According to rev-vdW-DF2, the reaction Ru(Me-amd)2(CO)2* → Ru(Me-amd)(CO)2* + Me-amd* on Ru(0001) precovered with 5.0 H per nm² (1.59 nm² cell, Me-amd: N,N'-dimethylacetamidinate) (remark: the search may have missed a lower arrangement of the layer; DFT didn't follow the whole path) has a d$_{TS}$(Ru-N), breaking bond of 2.13 Å, an abs(ν$_{imag}$) at the TS, rigid slab of 84 cm-1, a net Bader charge of the adsorbate at the transition state of -0.90 e and a ZPE correction to E$_a$,fwd of -0.04 eV.
At the rev-vdW-DF2 level, the reaction Ru(Me-amd)2* → Ru(Me-amd)* + Me-amd* on Ru/Si-terminated CsCl-type RuSi(110) (Me-amd: N,N'-dimethylacetamidinate) (remark: the barrier may be far too high, as the path may not begin at the reactant's lowest pose) shows a d$_{TS}$(Ru-N), breaking bond of 2.91 Å, an abs(ν$_{imag}$) at the TS, rigid slab of 92 cm-1, a net Bader charge of the adsorbate at the transition state of -0.71 e and a ZPE correction to E$_a$,fwd of -0.05 eV.